Computed values

orthorhombic HfRuB2 [No. 62]; r²SCAN, harmonic; minimum optical phonon frequency at q = 0 (r2SCAN, imaginary given as negative) 95 cm-1; highest zone-centre mode frequency from r²SCAN, neglecting LO–TO splitting 885 cm-1; ω_min at cell-doubling q-points (r2SCAN, negative if imaginary) 75 cm-1; most negative vibrational frequency with the r2SCAN meta-GGA (0 if all frequencies are real) 0 cm-1; highest r2SCAN phonon frequency 885 cm-1; ⟨ωph⟩ (r2SCAN) 381 cm-1